DFT results

When Sc2MnGa6 (Fm-3m, #225) (double counting: fixed, kelvin: 600) is calculated with PBEsol+DMFT at 600 K with a fixed double counting, the relative DMFT spectral weight of the magnetic ions at the poorer gap edge (taken as 0 for no gap or a gap set by a wide band) is 0.0 %. When KCoO2 (Pna21, #33) is calculated with r2SCAN+U, the mass per unit volume is 3.53 g/cc and the decomposition energy ΔEd (compound minus competing phases) is 29 meV atom⁻¹. When KCoO2 (tetragonal, P4/nmm) is measured, the density is 3.65 g/cm³ (powder, directly measured, not X-ray density). We ran HSE06 on potassium hexafluoroarsenate (KAsF6) (R-3, #148) and found that its computed minimum direct energy gap is 8.15 eV. We ran r2SCAN+rVV10 on K2CuCl2F2 (Cmce) and found that its mass per unit volume is 3.06 g/cc, its decomposition energy ΔEd (compound minus competing phases) is -17 meV atom⁻¹ and its cohesion energy is 3.65 eV/atom. When TlPt2Se3 (P-3m1) is calculated with HSE06, the computed minimum direct energy gap is 0.73 eV. When CaAuI (P4/nmm, #129) is calculated with vdW-DF-cx, the mass per unit volume is 7.35 g/cc, the decomposition energy ΔEd (compound minus competing phases) is 129 meV atom⁻¹ and the total density of states (TDOS) at EF is 0.11 per eV per atom. We ran r2SCAN+rVV10 on TlTaF6 (R-3, #148) and found that its mass per unit volume is 6.71 g/cc, its decomposition energy ΔEd (compound minus competing phases) is -50 meV atom⁻¹ and its cohesion energy is 5.22 eV/atom. When Ba2TaMoO6 (P-6m2) is calculated with HSE06, the computed minimum direct energy gap is 2.18 eV.